DFT results

When an isolated sheet of Br2 Pb1 is calculated with PW91, the VBM depth below vacuum is 7.15 eV.
We ran GGA-PBE on La2OsCo3 (P63/mmc) and found that its magnetization M is 0.00 μ_B/atom.